crystal  symmetry  system  theory  remark  total magnetic moment per atom [μB per atom]
PbMn2Cl6  P-31m  (11-20) surface, 12.9 Å film  r²SCAN  -  1.11
rhombohedral F6RbRu  R-3m  -  SOGGA  -  0.38
tetragonal MnSnTe4Tl2  I-42m  -  GGA-PBEsol  not the ground state  0.62
tetragonal AuCuNi2  I-4m2  (100) surface plane, 3.7-Å-thick slab  DFT-LDA  doubtful  0.22
monoclinic KNaO6Ru2  C2/c  (001) surface plane, 13.7-Å-thick slab  GGA-PBEsol  not the ground state  0.10
monoclinic Fe4Mn3  C2/m  -  r²SCAN  -  3.13
tetragonal Ca4FeO5  I4/m  (100) surface plane, 14.7-Å-thick slab  MS-B86bl  -  0.40
UO2Br  -  sheet  r²SCAN  -  0.25